Computed values

trigonal LuYCu2Sn2 (P3m1) / r2SCAN / calculated band-gap energy 0.0 eV
LiBaRhF6 (P312) / r2SCAN / theoretical density 4.38 g/cc / energy above the convex hull of competing phases 40 meV per atom / crystal binding energy relative to isolated atoms 4.52 eV per atom
BaN2 (C2/m) / r2SCAN+D3 / calculated band-gap energy 0.1 eV
tetragonal thorium nitride iodide (ThNI) (P4/nmm) / r2SCAN+D4 / electron DOS mass 1.17 m₀ / minimum interband spacing to the next-higher band over near-edge electron states 0.61 eV / m*e along the lightest axis 0.58 m₀ / electron effective mass in the heaviest direction 9.21 m₀ / energy separation to the next conduction band at the CBM 0.70 eV / DOS effective mass md* for holes 5.86 m₀
monoclinic Hg2BO3 (C2/m) / the Bethe-Salpeter equation (on r2SCAN's bands) / BSE binding energy of the lowest singlet exciton 0.591 eV / energy offset ΔE of the lowest optically bright exciton from the lowest singlet state 232 meV / total oscillator strength of the lowest bright exciton 0.32 per nm³ / first bright exciton's oscillator strength in its most strongly absorbed polarisation 0.9 per nm³ / energy of the lowest singlet exciton relative to the lowest triplet 207.3 meV
chalcopyrite MgSiP2 (I-42d) / QSGW / calculated band-gap energy 2.6 eV [experiment: band gap = 2.03 eV (chalcopyrite)]
CuZnCl3 (R-3c) / r2SCAN+rVV10 / net magnetic moment μ 0.0 μB per atom
tetragonal NaMgAs (P4/nmm) / DD-RSH-CAM with spin-orbit coupling / calculated excess of the smallest direct bandgap over the fundamental bandgap at the DD-RSH-CAM level 0.00 eV
Mg2Ti2C (R-3m) / r2SCAN / E_form -0.4 eV per atom
Nb12Ge3Sb (Fm-3) / r2SCAN with the coupling to phonons / r2SCAN Sommerfeld coefficient 125.13 mJ/(mol K²)
hexagonal PrPd2Al3 (P6/mmm) / r2SCAN / theoretical density 6.59 g/cc / energy above the convex hull of competing phases -44 meV per atom / DOS at the Fermi level 0.42 per eV per atom
Th2PdSi3 (P6/mmm) / r2SCAN / theoretical density 8.67 g/cc / energy above the convex hull of competing phases 22 meV per atom / crystal binding energy relative to isolated atoms 5.90 eV per atom / DOS at the Fermi level 0.45 per eV per atom
Ba3TiNb2O10 (Cmcm) / r2SCAN (remark: without LO-TO splitting) / highest-frequency Γ mode without LO–TO splitting 825 cm⁻¹
cubic Fe3NiN (Pm-3m) / r2SCAN / current polarization (j_↑ − j_↓)/(j_↑ + j_↓) -8 % / minimum plasma frequency over all directions 3.66 eV / maximum plasma frequency over all directions 3.66 eV / resistivity scaling figure of merit ρ0 × λ 11.1 10⁻¹⁶ Ω m² / (ρλ)_min (best transport axis) 11.1 10⁻¹⁶ Ω m² / (ρλ)_max (worst axis) 11.1 10⁻¹⁶ Ω m²
hexagonal CaZnGe (P63/mmc) / PBEsol / electrical resistivity due to phonon scattering at room temperature along the least resistive direction 48.19 μΩ·cm / ratio of the largest to the smallest principal resistivity 4.63 / Ziman resistivity ρe-ph at T = 77 K 12.38 μΩ·cm / temperature coefficient of the phonon-limited resistivity at room temperature 0.35 % per K / τ_Drude(300 K) 24.2 fs / PBEsol plasma energy 1.76 eV
tetragonal CsHg2Cl5 (I4/mcm) / r2SCAN+rVV10 / net magnetic moment μ 0.0 μB per atom
hexagonal Ra2SrBr6 (P-6) / r2SCAN+rVV10 / min. optical phonon freq. -31 cm⁻¹ / maximum phonon frequency ω_max 166 cm⁻¹
Mg(OH)F (Pmn21) / HSE06 / calculated smallest direct band-gap energy Eg,dir 7.03 eV
orthorhombic TlAuS (Pmma) / r2SCAN+rVV10 / calculated band-gap energy 0.1 eV
trigonal ZrTeI (P3m1) / r2SCAN / r.m.s. velocity on the Fermi surface 4.69 10⁵ m/s / average in-plane plasma frequency (r2SCAN) 4.27 eV
KBi2O2F3 (I4/mmm) / PET-MAD, harmonic, on a structure that the potential relaxed and DFT didn't / MLIP-predicted lowest ω_opt(Γ) (< 0 if imaginary) -79 cm⁻¹ / ω_max(Γ) (MLIP, no LO-TO splitting) 548 cm⁻¹ / minimum phonon frequency over cell-doubling q-points with a machine-learned interatomic potential (negative values denote imaginary frequencies) -89 cm⁻¹ / largest imaginary phonon frequency from a machine-learning potential (given as negative, 0 if none) -89 cm⁻¹ / phonon ω_max (MLIP) 589 cm⁻¹
tetragonal CaPt2Si2 (I4/mmm) / PBEsol / E_form -0.9 eV per atom
rhombohedral ZnNiF6 (R-3) / r2SCAN / net magnetic moment μ 0.0 μB per atom
cubic NbPdSn (F-43m), wavelength: 633, thickness: 10 / PBEsol, for the best-conducting or the mean polarisation (remark: above a zero of ε1 at 0.77 eV that is too damped to count) / ħω_p of the lowest plasmon (most conductive polarisation or polarisation average) 14.33 eV